Q: What does HSE06 on r2SCAN+rVV10 geometries give for a 5-layer stack of WS2 in AbA BcB CbC AcA CbC stacking (sites lettered from the bottom, anions in capitals) (remark: not checked against measurements)?
A: The mean electrostatic potential at the atomic positions in layer 2 referenced to that in layer 1 (bottom layer counted first) is -42.0 mV, the mean electrostatic potential at the atomic positions in layer 3 referenced to that in layer 2 (bottom layer counted first) is 0.2 mV, the mean electrostatic potential at the atomic positions in layer 4 referenced to that in layer 3 (bottom layer counted first) is 49.2 mV and the mean electrostatic potential at the atomic positions in layer 5 referenced to that in layer 4 (bottom layer counted first) is -54.3 mV.

Task: estimate the optB86b-vdW result for MoS2 (4 layers, AbA CaC AbA BcB polytype) (sites lettered from the bottom, anions in capitals) (remark: not checked against measurements).
Answer: mean electrostatic potential at the atomic positions in layer 2 referenced to that in layer 1 (bottom layer counted first) 65.5 mV, mean electrostatic potential at the atomic positions in layer 3 referenced to that in layer 2 (bottom layer counted first) -58.4 mV and mean electrostatic potential at the atomic positions in layer 4 referenced to that in layer 3 (bottom layer counted first) -66.7 mV

Task: estimate the LDA result for a 4-layer stack of MoSe2 in AbA CaC AbA BcB stacking (sites lettered from the bottom, anions in capitals) (remark: not checked against measurements).
Answer: mean electrostatic potential at the atomic positions in layer 2 referenced to that in layer 1 (bottom layer counted first) 78.3 mV, mean electrostatic potential at the atomic positions in layer 3 referenced to that in layer 2 (bottom layer counted first) -65.9 mV and mean electrostatic potential at the atomic positions in layer 4 referenced to that in layer 3 (bottom layer counted first) -81.3 mV

Q: What does optB86b-vdW give for 5-ML WSe2 with AbA/BaB/AcA/CbC/BcB interlayer registry (sites lettered from the bottom, anions in capitals) (remark: not checked against measurements)?
A: The mean electrostatic potential at the atomic positions in layer 2 referenced to that in layer 1 (bottom layer counted first) is 8.2 mV, the mean electrostatic potential at the atomic positions in layer 3 referenced to that in layer 2 (bottom layer counted first) is -49.9 mV, the mean electrostatic potential at the atomic positions in layer 4 referenced to that in layer 3 (bottom layer counted first) is -50.1 mV and the mean electrostatic potential at the atomic positions in layer 5 referenced to that in layer 4 (bottom layer counted first) is -9.8 mV.

Q: What does optB86b-vdW give for a 5-layer stack of BN in Ab Bc Ca Bc Ab stacking (sites lettered from the bottom, anions in capitals) (remark: not checked against measurements)?
A: The mean electrostatic potential at the atomic positions in layer 2 referenced to that in layer 1 (bottom layer counted first) is 163.2 mV, the mean electrostatic potential at the atomic positions in layer 3 referenced to that in layer 2 (bottom layer counted first) is 140.9 mV, the mean electrostatic potential at the atomic positions in layer 4 referenced to that in layer 3 (bottom layer counted first) is -140.9 mV and the mean electrostatic potential at the atomic positions in layer 5 referenced to that in layer 4 (bottom layer counted first) is -163.2 mV.

Task: estimate the optB86b-vdW result for a 4-layer stack of InSe in AbbA BccB AbbA BaaB stacking (sites lettered from the bottom, anions in capitals) (remark: not checked against measurements).
Answer: mean electrostatic potential at the atomic positions in layer 2 referenced to that in layer 1 (bottom layer counted first) 8.6 mV, mean electrostatic potential at the atomic positions in layer 3 referenced to that in layer 2 (bottom layer counted first) 8.9 mV and mean electrostatic potential at the atomic positions in layer 4 referenced to that in layer 3 (bottom layer counted first) -20.7 mV